Computed values

HSE06+BSE run on calcium fluoride (CaF2) (Fm-3m, No. 225) finished: refractive index at 589 nm including excitonic effects = 1.562 [expt.: refractive index = 1.42 (fluorite, polycrystal, at 2000 nm)]